## 4-atom Re cluster on a single sheet of h-BN, before reaction with the surface
HSE06+D3(BJ)//r²SCAN+rVV10 results
remark: the same calculation in r2SCAN+rVV10 missed its lab check; the flat form isn't level
E(heaped or upright) − E(flat-lying): 0.28 eV

## a 5-atom Au cluster on hydroxylated monoclinic HfO2(-111), with 2.3 terminal OH and 2.3 bridging OH per nm², unreacted with the surface
rev-vdW-DF2 results
remark: the same calculation in r2SCAN+rVV10 missed its lab check
E(heaped or upright) − E(flat-lying): 0.06 eV

## 3-atom Mg cluster on TiN(111) capped by 1 ML O occupying the N sites of the following layer, before reaction with the surface
DFT-PBEsol results
remark: the same calculation in r2SCAN+rVV10 missed its lab check; an idealized termination
E(heaped or upright) − E(flat-lying): 1.57 eV

## W_4/RuAl(110) (clean surface), before reaction with the surface
DFT-PBEsol results
remark: the same calculation in r2SCAN+rVV10 missed its lab check
E(heaped or upright) − E(flat-lying): 1.20 eV